Computed values

formula, symmetry, functional, energy offset between the first and second valence bands [eV]
As2BeNa2Sn, No. 156, r2SCAN, 0.00
N3Sr3V, No. 176, r2SCAN, 0.00
I2ORb6S, No. 225, r2SCAN+rVV10, 0.00
KLu(C2O4)2·4H2O, No. 88, r2SCAN+rVV10, 0.00
GeO2, I4/m, r2SCAN, 0.01
GeNa4O4, No. 2, r2SCAN, 0.00
CLYC (Cl6Cs2LiY), -, r2SCAN+rVV10, 0.00
C12H13B2N, No. 2, r2SCAN+rVV10, 0.33
La2N4SrTh, No. 42, r2SCAN, 0.00
CFMgO3Rb, No. 189, r2SCAN, 0.26
Bi2CdHfO6, No. 146, r2SCAN, 0.04
Br6In2RbSc, No. 148, r2SCAN+rVV10, 0.14
C8H10K4O13, No. 5, r2SCAN+rVV10, 0.00
RaHAt, P4/nmm, r2SCAN+rVV10, 0.71
FrK2O8P2Sc, No. 164, r2SCAN, 0.00
LaNaO8S2, No. 2, r2SCAN, 0.06